Relaxed structures from a DFT study of Ag on Ge's site at the 90° Shockley partial in Ge (Fd-3m)

They can include metastable forms and reference structures, such as a clean host or a free molecule. Learned potentials proposed many of the starting structures, and made any amorphous part.

The defect in the dipole's cell (AgGe575, charge +1), relaxed in r2SCAN:
576
Lattice="19.6666 -19.7399 -0.006 21.9507 19.7399 -0.0039 0 0 16.0607" pbc="T T T"
Ge 17.177 -13.564 0.04
Ge 24.1 -13.561 0.04
Ge 19.489 -12.744 0.034
Ge 26.369 -12.695 0.033
Ge 12.453 -10.284 0.028
Ge 19.455 -10.282 -0.006
Ge 14.792 -9.451 -0.005
Ge 7.802 -6.943 0.049
Ge 10.133 -6.039 0.046
Ge 32.069 6.042 0.036
Ge 34.403 6.947 0.04
Ge 29.756 10.292 0.025
Ge 15.828 12.705 0.019
Ge 22.712 12.744 0.03
Ge 18.098 13.568 0.031
Ge 25.025 13.565 0.04
Ge 21.932 -16.857 0.093
Ge 17.277 -16.026 0.078
Ge 10.122 -3.516 0.069
Ge 33.157 -3.018 0.101
Ge 5.276 -2.869 0.108
Ge 36.916 2.876 0.084
Ge 9.04 3.03 0.116
Ge 32.062 3.51 0.053
Ge 4.537 3.724 0.098
Ge 17.992 16.022 0.083
Ge 24.919 16.028 0.083
Ge 20.263 16.864 0.085
Ge 39.582 -0.418 0.154
Ge 2.577 0.42 0.19
Ge 37.204 0.409 0.201
Ge 4.934 -0.408 0.262
Ge 32.642 -0.643 0.492
Ge 9.489 0.651 0.549
Ge 30.282 -0.664 1.51
Ge 11.869 0.668 1.494
Ge 16.455 -0.413 1.767
Ge 18.817 0.411 1.831
Ge 25.702 0.424 1.823
Ge 29.775 -10.231 1.947
Ge 27.519 -6.193 1.934
Ge 27.581 -3.753 1.892
Ge 20.767 -3.706 1.913
Ge 13.733 -3.627 1.9
Ge 29.895 -3.052 1.9
Ge 16.136 -2.863 1.897
Ge 23.095 -2.865 1.908
Ge 23.365 -0.411 1.856
Ge 19.107 2.863 1.892
Ge 26.067 2.87 1.901
Ge 12.311 3.05 1.867
Ge 28.47 3.627 1.896
Ge 21.44 3.704 1.901
Ge 14.625 3.754 1.881
Ge 14.682 6.195 1.923
Ge 21.548 6.167 1.942
Ge 16.983 6.996 1.942
Ge 23.878 6.992 1.949
Ge 10.12 7.093 1.944
Ge 20.657 -13.566 2.047
Ge 15.992 -12.747 2.042
Ge 22.95 -12.738 2.041
Ge 15.968 -10.273 2.007
Ge 22.911 -10.282 1.997
Ge 18.296 -9.457 1.996
Ge 11.289 -9.422 2.037
Ge 25.202 -9.441 1.99
Ge 32.092 -7.104 1.951
Ge 18.329 -6.992 1.957
Ge 25.22 -6.996 1.95
Ge 11.305 -6.91 2.041
Ge 20.658 -6.168 1.95
Ge 34.359 -6.247 2.033
Ge 13.664 -6.114 1.958
Ge 28.546 6.119 1.953
Ge 30.903 6.92 2.031
Ge 17.002 9.442 1.979
Ge 30.92 9.432 2.034
Ge 23.911 9.459 1.991
Ge 12.434 10.221 1.952
Ge 19.293 10.282 1.991
Ge 26.239 10.278 2.003
Ge 19.251 12.739 2.032
Ge 26.215 12.754 2.042
Ge 21.544 13.569 2.042
Ge 18.47 -16.851 2.092
Ge 20.763 -16.023 2.09
Ge 13.667 -13.587 2.056
Ge 6.589 -6.144 2.062
Ge 34.298 -3.815 2.088
Ge 6.509 -3.668 2.102
Ge 36.518 -2.887 2.097
Ge 8.829 -2.767 2.115
Ge 33.374 2.779 2.09
Ge 5.686 2.895 2.116
Ge 35.694 3.678 2.083
Ge 7.909 3.821 2.112
Ge 7.848 6.254 2.051
Ge 21.434 16.027 2.086
Ge 23.726 16.854 2.097
Ge 1.451 -0.422 2.182
Ge 40.711 0.422 2.159
Ge 36.135 -0.437 2.256
Ge 6.049 0.442 2.293
Ge 33.752 0.331 2.41
Ge 8.43 -0.324 2.483
Ge 12.936 -0.31 3.578
Ge 29.255 0.314 3.589
Ge 26.865 -0.421 3.774
Ge 15.338 0.426 3.755
Ge 28.628 -7.033 3.94
Ge 30.944 -6.336 3.942
Ge 30.952 -3.936 3.92
Ge 17.28 -3.699 3.913
Ge 24.216 -3.692 3.914
Ge 19.638 -2.876 3.916
Ge 26.533 -2.87 3.892
Ge 12.563 -2.76 3.9
Ge 19.917 -0.422 3.857
Ge 22.26 0.428 3.867
Ge 29.642 2.766 3.894
Ge 15.675 2.874 3.882
Ge 22.563 2.881 3.911
Ge 17.996 3.693 3.905
Ge 24.921 3.708 3.914
Ge 11.259 3.929 3.9
Ge 18.097 6.152 3.945
Ge 11.263 6.331 3.939
Ge 13.579 7.029 3.939
Ge 19.494 -12.738 4.048
Ge 26.368 -12.695 4.047
Ge 12.455 -10.281 4.044
Ge 19.46 -10.276 4.008
Ge 26.336 -10.261 4
Ge 21.77 -9.45 4
Ge 28.626 -9.452 3.956
Ge 14.794 -9.448 4.01
Ge 14.824 -6.964 3.971
Ge 21.802 -6.99 3.961
Ge 17.176 -6.166 3.959
Ge 24.111 -6.152 3.953
Ge 32.076 6.05 4.049
Ge 25.03 6.175 3.956
Ge 20.408 6.99 3.956
Ge 27.382 6.973 3.965
Ge 13.583 9.449 3.961
Ge 20.437 9.452 3.995
Ge 27.416 9.459 4.006
Ge 15.873 10.26 3.994
Ge 22.748 10.279 4.004
Ge 29.754 10.294 4.04
Ge 15.84 12.694 4.037
Ge 22.711 12.743 4.044
Ge 18.106 13.566 4.048
Ge 21.931 -16.858 4.105
Ge 17.286 -16.02 4.093
Ge 17.183 -13.559 4.055
Ge 24.101 -13.563 4.054
Ge 7.801 -6.941 4.064
Ge 10.133 -6.039 4.061
Ge 10.122 -3.515 4.084
Ge 33.17 -3.026 4.108
Ge 5.275 -2.87 4.121
Ge 36.931 2.878 4.1
Ge 9.04 3.027 4.132
Ge 32.083 3.526 4.062
Ge 4.535 3.724 4.112
Ge 34.408 6.954 4.054
Ge 25.023 13.564 4.054
Ge 18.006 16.019 4.096
Ge 24.919 16.027 4.098
Ge 20.274 16.863 4.103
Ge 39.618 -0.415 4.183
Ge 2.575 0.419 4.196
Ge 37.263 0.417 4.233
Ge 4.932 -0.41 4.271
Ge 32.716 -0.643 4.499
Ge 9.487 0.649 4.563
Ge 30.354 -0.663 5.488
Ge 11.865 0.667 5.51
Ge 16.455 -0.413 5.793
Ge 25.756 0.423 5.805
Ge 27.529 -6.187 5.942
Ge 20.777 -3.701 5.925
Ge 27.594 -3.746 5.903
Ge 13.733 -3.626 5.918
Ge 29.907 -3.038 5.898
Ge 16.136 -2.862 5.916
Ge 23.109 -2.86 5.918
Ge 23.4 -0.407 5.857
Ge 18.818 0.413 5.865
Ge 19.104 2.865 5.913
Ge 26.079 2.873 5.911
Ge 12.31 3.048 5.883
Ge 28.478 3.647 5.908
Ge 21.437 3.704 5.927
Ge 14.623 3.756 5.9
Ge 14.681 6.197 5.945
Ge 15.972 -10.269 6.022
Ge 22.916 -10.277 6.012
Ge 29.776 -10.229 5.959
Ge 18.301 -9.453 6.011
Ge 25.206 -9.436 6.002
Ge 32.091 -7.094 5.958
Ge 18.335 -6.988 5.971
Ge 25.228 -6.989 5.963
Ge 34.364 -6.253 6.043
Ge 20.664 -6.164 5.964
Ge 13.665 -6.111 5.974
Ge 28.547 6.13 5.966
Ge 21.547 6.168 5.963
Ge 30.906 6.927 6.043
Ge 16.984 6.993 5.958
Ge 23.877 6.993 5.972
Ge 10.119 7.096 5.958
Ge 17.004 9.437 5.996
Ge 30.922 9.437 6.047
Ge 23.91 9.461 6.011
Ge 12.432 10.232 5.967
Ge 19.294 10.281 6.008
Ge 26.239 10.277 6.02
Ge 19.255 12.737 6.049
Ge 18.48 -16.847 6.107
Ge 20.77 -16.019 6.105
Ge 13.673 -13.582 6.069
Ge 20.662 -13.562 6.062
Ge 15.997 -12.742 6.057
Ge 22.954 -12.733 6.055
Ge 11.291 -9.417 6.052
Ge 11.306 -6.908 6.056
Ge 6.588 -6.143 6.077
Ge 34.309 -3.823 6.095
Ge 6.507 -3.667 6.117
Ge 36.527 -2.888 6.106
Ge 8.827 -2.767 6.131
Ge 33.387 2.782 6.101
Ge 5.684 2.894 6.131
Ge 35.704 3.683 6.095
Ge 7.907 3.821 6.127
Ge 7.848 6.253 6.066
Ge 26.214 12.754 6.058
Ge 21.548 13.567 6.059
Ge 21.44 16.025 6.103
Ge 23.731 16.854 6.114
Ge 1.472 -0.42 6.2
Ge 40.746 0.429 6.178
Ge 36.167 -0.433 6.265
Ge 6.042 0.441 6.307
Ge 33.79 0.336 6.42
Ge 8.425 -0.324 6.498
Ge 29.289 0.34 7.543
Ge 12.93 -0.31 7.593
Ge 26.903 -0.415 7.774
Ge 15.328 0.426 7.771
Ge 30.965 -3.918 7.927
Ge 17.29 -3.696 7.929
Ge 24.228 -3.685 7.927
Ge 19.653 -2.873 7.932
Ge 26.547 -2.863 7.902
Ge 12.56 -2.759 7.916
Ge 19.955 -0.421 7.878
Ge 22.321 0.422 7.89
Ge 29.659 2.783 7.9
Ge 15.673 2.872 7.898
Ge 22.578 2.879 7.93
Ge 17.992 3.696 7.923
Ge 24.938 3.697 7.933
Ge 11.258 3.931 7.916
Ge 19.464 -10.272 8.023
Ge 26.338 -10.256 8.013
Ge 14.798 -9.443 8.025
Ge 21.775 -9.446 8.014
Ge 28.628 -9.446 7.967
Ge 14.828 -6.959 7.986
Ge 21.808 -6.985 7.975
Ge 28.633 -7.026 7.952
Ge 30.946 -6.321 7.953
Ge 17.183 -6.162 7.974
Ge 24.118 -6.146 7.966
Ge 18.096 6.155 7.963
Ge 25.037 6.168 7.976
Ge 11.262 6.334 7.954
Ge 13.575 7.041 7.958
Ge 20.406 6.993 7.974
Ge 27.387 6.971 7.982
Ge 13.576 9.464 7.981
Ge 20.437 9.454 8.011
Ge 27.418 9.459 8.026
Ge 15.873 10.258 8.007
Ge 22.748 10.281 8.023
Ge 15.841 12.688 8.049
Ge 21.932 -16.856 8.123
Ge 17.294 -16.015 8.107
Ge 17.188 -13.554 8.069
Ge 24.102 -13.56 8.069
Ge 19.499 -12.734 8.063
Ge 26.369 -12.691 8.061
Ge 12.459 -10.275 8.057
Ge 7.801 -6.939 8.079
Ge 10.133 -6.037 8.076
Ge 10.121 -3.515 8.1
Ge 33.192 -3.026 8.112
Ge 5.276 -2.869 8.14
Ge 36.941 2.884 8.113
Ge 9.038 3.029 8.147
Ge 32.097 3.541 8.069
Ge 4.536 3.726 8.128
Ge 32.082 6.061 8.06
Ge 34.415 6.962 8.067
Ge 29.755 10.296 8.054
Ge 22.713 12.745 8.063
Ge 18.106 13.564 8.062
Ge 25.025 13.564 8.073
Ge 18.007 16.016 8.109
Ge 24.92 16.028 8.116
Ge 20.276 16.863 8.117
Ge 39.641 -0.414 8.19
Ge 2.576 0.421 8.221
Ge 37.299 0.425 8.234
Ge 4.933 -0.409 8.294
Ge 32.751 -0.64 8.481
Ge 9.483 0.65 8.579
Ge 30.389 -0.649 9.434
Ge 11.861 0.667 9.525
Ge 16.454 -0.413 9.8
Ge 20.791 -3.698 9.943
Ge 27.603 -3.74 9.916
Ge 13.733 -3.625 9.931
Ge 29.913 -3.017 9.908
Ge 16.137 -2.862 9.928
Ge 23.131 -2.857 9.939
Ge 23.469 -0.41 9.894
Ge 18.817 0.413 9.867
Ge 25.868 0.407 9.857
Ge 19.107 2.865 9.925
Ge 26.101 2.867 9.937
Ge 12.308 3.049 9.898
Ge 28.494 3.635 9.927
Ge 21.44 3.706 9.939
Ge 14.622 3.755 9.913
Ge 15.976 -10.263 10.037
Ge 22.917 -10.275 10.027
Ge 29.773 -10.221 9.974
Ge 18.305 -9.449 10.026
Ge 25.207 -9.432 10.015
Ge 32.075 -7.064 9.985
Ge 18.34 -6.984 9.986
Ge 25.231 -6.985 9.978
Ge 20.672 -6.16 9.98
Ge 27.531 -6.182 9.953
Ge 13.666 -6.11 9.989
Ge 28.557 6.128 9.986
Ge 14.681 6.196 9.955
Ge 21.549 6.169 9.976
Ge 16.982 6.998 9.976
Ge 23.879 6.993 9.986
Ge 10.119 7.101 9.974
Ge 17.002 9.443 10.014
Ge 23.912 9.461 10.025
Ge 12.424 10.252 9.989
Ge 19.294 10.283 10.024
Ge 26.241 10.276 10.038
Ge 18.475 -16.848 10.127
Ge 20.768 -16.019 10.122
Ge 13.681 -13.571 10.083
Ge 20.66 -13.561 10.078
Ge 16.004 -12.735 10.071
Ge 22.954 -12.732 10.07
Ge 11.293 -9.415 10.066
Ge 11.307 -6.906 10.071
Ge 34.363 -6.262 10.055
Ge 6.589 -6.144 10.094
Ge 34.306 -3.839 10.104
Ge 6.508 -3.667 10.134
Ge 36.522 -2.896 10.117
Ge 8.828 -2.766 10.147
Ge 33.404 2.806 10.103
Ge 5.685 2.896 10.147
Ge 35.717 3.697 10.107
Ge 7.908 3.825 10.143
Ge 7.848 6.258 10.081
Ge 30.912 6.933 10.056
Ge 30.924 9.442 10.061
Ge 19.253 12.74 10.066
Ge 26.216 12.753 10.076
Ge 21.546 13.57 10.076
Ge 21.436 16.029 10.12
Ge 23.728 16.856 10.132
Ge 1.462 -0.419 10.224
Ge 40.727 0.426 10.207
Ge 36.207 -0.438 10.253
Ge 6.046 0.443 10.325
Ge 33.861 0.37 10.371
Ge 8.427 -0.324 10.516
Ge 12.932 -0.309 11.607
Ge 29.547 0.346 11.557
Ge 27.066 -0.444 11.84
Ge 15.331 0.425 11.782
Ge 17.288 -3.696 11.941
Ge 24.245 -3.685 11.949
Ge 19.649 -2.874 11.941
Ge 26.58 -2.876 11.938
Ge 12.562 -2.76 11.931
Ge 19.942 -0.421 11.876
Ge 22.299 0.422 11.88
Ge 29.716 2.812 11.928
Ge 15.674 2.872 11.911
Ge 22.578 2.878 11.939
Ge 17.994 3.695 11.935
Ge 24.939 3.699 11.945
Ge 11.258 3.932 11.931
Ge 19.462 -10.274 12.039
Ge 26.337 -10.249 12.029
Ge 14.8 -9.441 12.04
Ge 21.775 -9.447 12.03
Ge 28.629 -9.438 11.985
Ge 14.829 -6.957 12.001
Ge 21.81 -6.985 11.992
Ge 28.626 -7.009 11.972
Ge 30.926 -6.27 11.985
Ge 17.182 -6.162 11.988
Ge 24.123 -6.147 11.984
Ge 30.927 -3.836 11.986
Ge 18.096 6.155 11.977
Ge 25.037 6.168 11.987
Ge 11.262 6.335 11.968
Ge 13.577 7.036 11.967
Ge 20.407 6.993 11.988
Ge 27.392 6.962 12.001
Ge 13.578 9.458 11.986
Ge 20.437 9.455 12.026
Ge 27.421 9.453 12.041
Ge 15.87 10.266 12.027
Ge 22.748 10.282 12.037
Ge 21.933 -16.855 12.139
Ge 17.283 -16.021 12.126
Ge 17.182 -13.558 12.087
Ge 24.103 -13.557 12.084
Ge 19.495 -12.737 12.079
Ge 26.371 -12.687 12.077
Ge 12.463 -10.268 12.073
Ge 7.802 -6.942 12.096
Ge 10.134 -6.039 12.092
Ge 10.122 -3.516 12.115
Ge 33.183 -3.007 12.099
Ge 36.924 2.879 12.135
Ge 32.125 3.57 12.082
Ge 4.538 3.727 12.144
Ge 32.095 6.081 12.072
Ge 34.423 6.971 12.082
Ge 29.757 10.292 12.071
Ge 15.832 12.7 12.073
Ge 22.712 12.745 12.077
Ge 18.101 13.566 12.078
Ge 25.025 13.565 12.088
Ge 17.998 16.019 12.126
Ge 24.919 16.029 12.132
Ge 20.268 16.864 12.136
Ge 5.276 -2.869 12.155
Ge 39.607 -0.416 12.223
Ge 2.578 0.422 12.238
Ge 9.039 3.03 12.162
Ge 32.708 -0.615 12.3
Ge 4.934 -0.408 12.309
Ge 37.242 0.415 12.275
Ge 9.486 0.651 12.594
Ge 11.865 0.668 13.539
Ag 30.559 -0.491 13.7
Ge 16.455 -0.413 13.813
Ge 25.807 0.399 13.818
Ge 13.733 -3.626 13.946
Ge 16.137 -2.862 13.942
Ge 23.116 -2.863 13.946
Ge 23.429 -0.412 13.869
Ge 18.818 0.412 13.877
Ge 19.107 2.864 13.938
Ge 26.098 2.855 13.936
Ge 12.31 3.05 13.912
Ge 28.502 3.614 13.95
Ge 21.44 3.705 13.949
Ge 14.623 3.755 13.927
Ge 22.914 -10.276 14.043
Ge 29.772 -10.223 13.988
Ge 18.298 -9.457 14.042
Ge 25.207 -9.435 14.035
Ge 32.076 -7.082 13.98
Ge 18.334 -6.99 14
Ge 25.226 -6.986 14.001
Ge 20.664 -6.166 13.993
Ge 27.53 -6.19 13.987
Ge 13.665 -6.112 14.004
Ge 20.781 -3.703 13.951
Ge 27.627 -3.738 13.968
Ge 29.909 -2.974 14.028
Ge 28.559 6.111 14.003
Ge 14.682 6.196 13.969
Ge 21.549 6.168 13.989
Ge 16.983 6.997 13.989
Ge 23.879 6.993 13.998
Ge 10.119 7.098 13.988
Ge 17.001 9.442 14.028
Ge 23.912 9.461 14.039
Ge 12.428 10.236 13.991
Ge 19.292 10.285 14.038
Ge 18.474 -16.848 14.141
Ge 20.767 -16.02 14.138
Ge 13.663 -13.589 14.101
Ge 20.659 -13.562 14.093
Ge 15.99 -12.749 14.088
Ge 22.954 -12.734 14.086
Ge 15.968 -10.273 14.052
Ge 11.292 -9.419 14.083
Ge 11.306 -6.909 14.087
Ge 34.345 -6.234 14.073
Ge 6.59 -6.144 14.108
Ge 34.276 -3.799 14.124
Ge 6.509 -3.667 14.148
Ge 36.507 -2.895 14.135
Ge 33.353 2.781 14.134
Ge 35.684 3.672 14.128
Ge 7.847 6.257 14.096
Ge 30.912 6.922 14.076
Ge 30.924 9.434 14.079
Ge 26.241 10.276 14.051
Ge 19.251 12.742 14.08
Ge 26.216 12.753 14.089
Ge 21.545 13.569 14.09
Ge 21.434 16.027 14.135
Ge 23.726 16.855 14.146
Ge 8.829 -2.767 14.162
Ge 1.46 -0.419 14.237
Ge 40.726 0.426 14.221
Ge 5.686 2.896 14.162
Ge 7.909 3.823 14.158
Ge 36.069 -0.456 14.273
Ge 6.048 0.442 14.341
Ge 33.617 0.306 14.401
Ge 8.429 -0.323 14.531
Ge 12.934 -0.31 15.621
Ge 29.142 0.224 15.651
Ge 15.333 0.425 15.796
Ge 26.502 -2.882 15.947
Ge 12.562 -2.76 15.945
Ge 19.941 -0.422 15.887
Ge 26.791 -0.431 15.872
Ge 22.298 0.421 15.887
Ge 15.675 2.872 15.925
Ge 22.576 2.877 15.95
Ge 17.994 3.694 15.949
Ge 24.938 3.697 15.947
Ge 11.26 3.931 15.945
Ge 26.333 -10.258 16.047
Ge 21.766 -9.456 16.046
Ge 28.626 -9.458 16.003
Ge 14.824 -6.964 16.016
Ge 21.793 -6.997 16.008
Ge 28.625 -7.033 15.994
Ge 30.944 -6.361 15.996
Ge 17.178 -6.166 16.003
Ge 24.099 -6.162 16.001
Ge 30.948 -3.955 15.987
Ge 17.286 -3.698 15.955
Ge 24.198 -3.706 15.966
Ge 19.647 -2.876 15.955
Ge 29.629 2.702 15.954
Ge 18.097 6.153 15.99
Ge 25.037 6.166 15.998
Ge 11.263 6.335 15.983
Ge 13.578 7.035 15.981
Ge 20.407 6.992 16
Ge 27.389 6.965 16.01
Ge 13.578 9.457 16
Ge 20.436 9.454 16.04
Ge 15.869 10.268 16.037
Ge 27.419 9.454 16.053
Ge 22.748 10.281 16.05
